Sc2Os3Si [P63/mmc]; r²SCAN (remark: the magnetic order is undecided); magnetization M: 0.25 μ_B/atom
Cs2RbAlAs2 [Ibam]; r2SCAN+rVV10; magnetization M: 0.00 μ_B/atom
CsNa2As [Pmmn, no. 59]; r2SCAN+rVV10; magnetization M: 0.00 μ_B/atom
NaCa4Pb13Sb2 [P4/m, no. 83]; r²SCAN; magnetization M: 0.00 μ_B/atom
Hg2BO3 [C2/m, no. 12]; r2SCAN+rVV10; magnetization M: 0.00 μ_B/atom
La3ONSe2 [C2/m, no. 12]; HSE; magnetization M: 0.00 μ_B/atom
AgSbI4 [C2/m]; HSE06+D3; magnetization M: 0.00 μ_B/atom
AgTiF5 [Immm]; r²SCAN; magnetization M: 0.00 μ_B/atom
ZrGeSi [Cmcm, no. 63]; r²SCAN; magnetization M: 0.00 μ_B/atom
Na4SnSb3 [Pmm2, no. 25]; GGA-PBE; magnetization M: 0.00 μ_B/atom
Ba2PaS6 [I-4m2]; r²SCAN; magnetization M: 0.00 μ_B/atom
MgZn12 [P6/mmm, no. 191]; r²SCAN; magnetization M: 0.00 μ_B/atom
LiCuO2 [P41212, no. 92]; r2SCAN+rVV10; magnetization M: 0.00 μ_B/atom
SbTeI [P3m1]; rev-vdW-DF2; magnetization M: 0.00 μ_B/atom
tetradymite-type Bi2Te2Se [R-3m, no. 166]; rVV10; magnetization M: 0.00 μ_B/atom
Ta3Te2 [P4/nmm, no. 129]; r2SCAN+rVV10; magnetization M: 0.00 μ_B/atom
ZrH3 [P63/mmc]; r²SCAN; magnetization M: 0.00 μ_B/atom
Li2MgSi [F-43m, no. 216]; r²SCAN; magnetization M: 0.00 μ_B/atom
ordered TcSe0.5S1.5 [P-1, no. 2]; r²SCAN; magnetization M: 0.00 μ_B/atom
Hf2TcH [I-4m2, no. 119]; GGA-PBEsol; magnetization M: 0.00 μ_B/atom
AuBI4 [P-42c, no. 112]; r2SCAN+rVV10; magnetization M: 0.00 μ_B/atom
CsRb2LuF6 [P21/c, no. 14]; r²SCAN; magnetization M: 0.00 μ_B/atom
BiAlCl6 [P-1, no. 2]; r2SCAN+rVV10; magnetization M: 0.00 μ_B/atom
CuBO2 [I-42d, no. 122]; r²SCAN; magnetization M: 0.00 μ_B/atom
Nb2CuBe3 [R-3m, no. 166]; r²SCAN (remark: the magnetic order is undecided); magnetization M: 0.00 μ_B/atom
ScNbB4 [Immm, no. 71]; r²SCAN; magnetization M: 0.00 μ_B/atom
KSr3Ge4 [Pmm2, no. 25]; GGA-PBEsol; magnetization M: 0.00 μ_B/atom
NaIrS2 [Fd-3m, no. 227]; r2SCAN+rVV10; magnetization M: 0.00 μ_B/atom
Na7Au3O2 [I4/mmm, no. 139]; r2SCAN+rVV10; magnetization M: 0.00 μ_B/atom
Na2V3O6F5 [Cc]; r²SCAN; magnetization M: 0.00 μ_B/atom
Na2LiSbSe3 [P213, no. 198]; r2SCAN+rVV10; magnetization M: 0.00 μ_B/atom
inverse perovskite lithium barium fluoride; HSE; magnetization M: 0.00 μ_B/atom